Calculations on a single Si vacancy in the near-interface region of Si4O5N2 on (001)-oriented Si (on the Si side, 5.1 Å from interface 1, site with 4 Si nearest neighbors, Fermi level at the Si valence band maximum, Si reservoir) with DFT-r2SCAN (remark: one site in one model; not checked against measurements) yield a defect formation energy E_f for q = -1 of 3.33 eV and a defect formation energy E_f for q = -2 of 4.35 eV.
Calculations on atomic H adsorbed on Ru/Si-terminated CsCl-type RuSi(110) precovered with 12.3 Si per nm² (supercell area of 0.97 nm²) with rev-vdW-DF2 (remark: this method missed its lab check on clean surfaces) yield a formation energy with H2(g) as the reference state of -0.26 eV and a ΔE_ads relative to the clean surface (positive = weaker adsorption) of -0.03 eV.